With DD-r2SCAN, we obtain for Na on C's site in C [Fd-3m] (in its lowest form at each charge) (remark: the spin is unsure) a relaxation volume in charge state +1 with the Fermi level at the valence band maximum of 10.5 Å³, a relaxation volume of the defect with charge +1, electron chemical potential at the CBM of 11.3 Å³, a formation energy shift per percent of tensile biaxial (001) strain, q = +1, at E_F = E_V of -547 meV/% and a linear coefficient of E_f(ε) for uniaxial stress in the [110] direction, ε > 0 in tension, charge state +1, ε_F at the VBM of -271 meV/%. With r2SCAN meta-GGA, we obtain for C in an interstitial position (Cᵢ) in face-centered cubic Rh (at the global minimum of its migration energy profile) (remark: the same calculation in PBEsol missed its lab check) an Ω_rel of 8.1 Å³. Calculations on a Fe-on-Mg substitution (Fe_Mg) in B1 MgO (most stable geometry for each charge state) with r2SCAN meta-GGA (remark: not checked against measurements) yield a relaxation volume in charge state +1 with the Fermi level at the valence band maximum of 0.7 Å³ and a relaxation volume of the defect with charge +1, electron chemical potential at the CBM of 10.5 Å³. With HSE06 hybrid DFT, we obtain for the Si–In complex (Siᵢ–In_Si) in diamond cubic Si [Fd3̄m] (most stable geometry for each charge state) a relaxation volume in charge state 0 of 20.1 Å³, a minimum dE_f/dε over defect orientations for biaxial tensile strain in the (001) plane, charge state 0 of -159 meV/%, a (dE_f/dε_∥)_max over orientations, (001) biaxial strain, tension positive, q = 0 of -145 meV/%, a strain sensitivity of the defect formation energy under [110] uniaxial tensile stress, signed minimum over orientations (q = 0) of -103 meV/% and a maximum ∂E_form/∂ε over orientations, uniaxial tension along [110] with lateral relaxation, charge state 0 of -41 meV/%. Calculations on the O–Al complex (Oᵢ–Al_Si) in beta-N₄Si₃ [P6₃/m] (most stable geometry for each charge state) with HSE06 hybrid DFT (remark: not checked against measurements) yield a relaxation volume in charge state +1 with the Fermi level at the valence band maximum of 7.5 Å³ and a relaxation volume of the defect with charge +1, electron chemical potential at the CBM of 9.7 Å³. With HSE06 hybrid DFT, we obtain for N on O's site next to a vacancy of O in cubic Y2O3 [Ia-3] (in its lowest form at each charge) (remark: not checked against measurements) a relaxation volume in charge state 0 of 3.7 Å³. With DD-r2SCAN, we obtain for Pd on Si's site in zinc-blende SiGe [F-43m] (an ordered alloy, in its lowest form at each charge) (remark: the spin is unsure; not checked against measurements) a relaxation volume in charge state -1 with the Fermi level at the valence band maximum of 1.0 Å³, a relaxation volume of the defect with charge -1, electron chemical potential at the CBM of 3.7 Å³, a lower bound over defect orientations of the formation energy change per unit tensile biaxial strain in the (001) plane, charge -1, Fermi level at VBM of -124 meV/%, a biaxial strain coefficient of the defect formation energy ((001) plane, tensile positive), highest value over all orientations, charge state -1, Fermi energy at the valence-band edge of 51 meV/%, a strain derivative of the defect formation energy for uniaxial stress along [110] (tensile strain positive), charge state -1, E_F at the VBM, minimum over defect orientations of -111 meV/% and a max ∂E_form/∂ε for [110] uniaxial stress, tension positive, maximum taken over orientations, charge state q = -1, ε_F = VBM of 25 meV/%. With DD-r2SCAN, we obtain for C in an interstitial position (Cᵢ) in α-quartz O₂Si (most stable geometry for each charge state) (remark: not checked against measurements) a relaxation volume in charge state -1 with the Fermi level at the valence band maximum of 7.2 Å³ and a relaxation volume of the defect with charge -1, electron chemical potential at the CBM of -13.5 Å³. Calculations on the N–F complex (N_O–F_O) in HfO₄Zr [Pc] (alloy with ordered site occupancies, energetically preferred defect structure taken separately for each charge) with r2SCAN meta-GGA (remark: not checked against measurements) yield a relaxation volume in charge state +2 with the Fermi level at the valence band maximum of 5.7 Å³, a relaxation volume of the defect with charge +2, electron chemical potential at the CBM of 9.9 Å³, a formation energy shift per percent of tensile biaxial (001) strain, q = +2, at E_F = E_V of -74 meV/% and a linear coefficient of E_f(ε) for uniaxial stress in the [100] direction, ε > 0 in tension, charge state +2, ε_F at the VBM of -7 meV/%. Calculations on interstitial Co in 4H-SiC [P63mc] (in its lowest form at each charge) with HSE06 hybrid DFT (remark: not checked against measurements) yield a relaxation volume in charge state +1 with the Fermi level at the valence band maximum of 7.9 Å³, a relaxation volume of the defect with charge +1, electron chemical potential at the CBM of 8.2 Å³, a formation energy shift per percent of tensile biaxial (001) strain, q = +1, at E_F = E_V of -279 meV/% and a linear coefficient of E_f(ε) for uniaxial stress in the [100] direction, ε > 0 in tension, charge state +1, ε_F at the VBM of -111 meV/%. Calculations on a Li-on-Be substitution (Li_Be) in wurtzite BeO [P6₃mc] (most stable geometry for each charge state) with HSEsol (remark: not checked against measurements) yield a relaxation volume in charge state +1 with the Fermi level at the valence band maximum of 6.2 Å³, a relaxation volume of the defect with charge +1, electron chemical potential at the CBM of 14.1 Å³, a formation energy shift per percent of tensile biaxial (001) strain, q = +1, at E_F = E_V of -116 meV/%, a strain derivative of the defect formation energy for uniaxial stress along [100] (tensile strain positive), charge state +1, E_F at the VBM, minimum over defect orientations of -71 meV/% and a max ∂E_form/∂ε for [100] uniaxial stress, tension positive, maximum taken over orientations, charge state q = +1, ε_F = VBM of -29 meV/%. Calculations on a Ru-on-Zr substitution (Ru_Zr) in rock salt NZr [Fm3̄m] with DFT (PBEsol) (remark: not checked against measurements) yield an Ω_rel of -4.1 Å³, a slope of the defect formation energy versus biaxial strain in the (001) plane (tensile positive) of 110 meV/% and a slope of defect formation energy vs. axial tensile strain, uniaxial stress in the [100] direction of 46 meV/%. Calculations on substitutional S (S_Co) in fcc Co with DFT (PBEsol) (remark: the same calculation in RPBE missed its lab check) yield an Ω_rel of 0.4 Å³, a slope of the defect formation energy versus biaxial strain in the (111) plane (tensile positive) of -9 meV/% and a slope of defect formation energy vs. axial tensile strain, uniaxial stress in the [100] direction of -2 meV/%. Calculations on a Rh-on-Ru substitution (Rh_Ru) in CsCl-type AlRu with RPBE (remark: not checked against measurements) yield an Ω_rel of -0.2 Å³, a slope of the defect formation energy versus biaxial strain in the (001) plane (tensile positive) of 2 meV/% and a slope of defect formation energy vs. axial tensile strain, uniaxial stress in the [100] direction of 1 meV/%. Calculations on the H–O complex (Hᵢ–O_N) in hexagonal GaN (most stable geometry for each charge state) with HSE06 hybrid DFT (remark: not checked against measurements) yield a relaxation volume in charge state 0 of 3.8 Å³, a rate of change of formation energy with (001) in-plane biaxial tensile strain at charge 0 of -46 meV/%, a strain sensitivity of the defect formation energy under [100] uniaxial tensile stress, signed minimum over orientations (q = 0) of -24 meV/% and a maximum ∂E_form/∂ε over orientations, uniaxial tension along [100] with lateral relaxation, charge state 0 of 1 meV/%. Calculations on an Y-on-Mo substitution (Y_Mo) in C11b MoSi₂ with r2SCAN meta-GGA (remark: not checked against measurements) yield an Ω_rel of 14.4 Å³, a slope of the defect formation energy versus biaxial strain in the (001) plane (tensile positive) of -254 meV/% and a slope of defect formation energy vs. axial tensile strain, uniaxial stress in the [100] direction of -97 meV/%. With r2SCAN meta-GGA, we obtain for Sn on Al's site in wurtzite AlN [P63mc] (in its lowest form at each charge) (remark: not checked against measurements) a relaxation volume in charge state +1 with the Fermi level at the valence band maximum of 7.9 Å³, a relaxation volume of the defect with charge +1, electron chemical potential at the CBM of 14.7 Å³, a formation energy shift per percent of tensile biaxial (001) strain, q = +1, at E_F = E_V of -49 meV/% and a linear coefficient of E_f(ε) for uniaxial stress in the [100] direction, ε > 0 in tension, charge state +1, ε_F at the VBM of -18 meV/%. With HSE06 hybrid DFT, we obtain for the O–H complex (Oᵢ–Hᵢ) in A-type La₂O₃ (most stable geometry for each charge state) (remark: the same atoms are lower as another defect; the pair may not be bound; not checked against measurements) a relaxation volume in charge state +2 with the Fermi level at the valence band maximum of 23.4 Å³ and a relaxation volume of the defect with charge +2, electron chemical potential at the CBM of 25.0 Å³. With r2SCAN meta-GGA, we obtain for P on Si's site in NiSi [Pnma] an Ω_rel (supercell size: 192 sites) of 0.1 Å³, a nearest defect atom–Ni distance of 2.20 Å and a net atomic charge of the P defect atom from Bader analysis of -0.34 e. With DD-r2SCAN, we obtain for the vacancy–vacancy complex (V_O–V_Ga) in GaInO₄Zn [P2/m] (ordered-cation model, ground-state structure for each q) (remark: not checked against measurements) a relaxation volume in charge state -1 with the Fermi level at the valence band maximum of 3.1 Å³, a relaxation volume of the defect with charge -1, electron chemical potential at the CBM of -0.5 Å³, a formation energy shift per percent of tensile biaxial (001) strain, q = -1, at E_F = E_V of -180 meV/% and a linear coefficient of E_f(ε) for uniaxial stress in the [100] direction, ε > 0 in tension, charge state -1, ε_F at the VBM of -42 meV/%. Calculations on P on Al's site in NiAl [Pm-3m] with r2SCAN meta-GGA yield an Ω_rel (supercell size: 216 sites) of -1.8 Å³, a nearest defect atom–Ni distance of 2.35 Å and a net atomic charge of the P defect atom from Bader analysis of -0.55 e. Calculations on vacancy-trapped oxygen in Ni [Fm3̄m] (ferromagnetic state, O–Ni coordination number 4) with RPBE (remark: rough, from a coarse k-mesh) yield an Ω_rel of 1.3 Å³. Calculations on a missing Mo atom (V_Mo) in Al₈Mo₃ [C2/m] (the Mo 4i position, monoclinic angle 101°) with r2SCAN meta-GGA yield an Ω_rel (supercell size: 220 sites) of -1.0 Å³ and a shortest vacancy–Al distance of 2.36 Å. With RPBE, we obtain for the vacancy–Ag complex (V_Al–Ag_Al) in fcc Al (at the global minimum of its migration energy profile) (remark: the same calculation in PBEsol missed its lab check) an Ω_rel of -3.4 Å³.